Computed values

1. α-cristobalite SiO₂(101) slab bearing 4.9 single silanols (≡Si-OH) per square nanometer of surface, band of the torsion of CH3 bonded to C (mixed with the skeletal bend at N bonded to two C and Hf; 2 modes per cell) at the reacting site after the step O-H* + Hf(NEt2)4 → O-Hf(NEt2)3* + HNEt2, lateral cell size 1.6 nm²: GGA-PBEsol (remark: not checked against measurements; the product may have lower forms; less sure, as it couples to atoms that were held; rough, from few k-points) I_IR per cell (in-plane, x + y) 15 km/mol